Computed values

Task: estimate the VASP (PBEsol, Makov-Payne) result for HfO2 with an O_3c vacancy next to two Ti atoms (Δμ(O) = −4.15 eV) (remark: Fermi level 2 eV below the conduction edge).
Answer: formation energy 0.553 eV